Simulation summary

| Compound | Case | Theory | Remark | Layer-resolved density of states at EF for cation layer 7 [per eV per cation] | Layer-resolved density of states at EF for cation layer 8 [per eV per cation] |
|---|---|---|---|---|---|
| short-circuited Mo(110)/wurtzite Al0.67Sc0.33N(0001)/Mo(110) capacitor | 8 cation planes thick, ordered alloy with zigzag chains of the rarer cation, at +2% biaxial strain, bcc Mo strained to fit the film, abrupt single-domain model, planes counted from the interface that the polarization points away from | r²SCAN+rVV10 | not checked against measurements; the electrode is strained by up to 5.7% | 0.011 | 0.058 |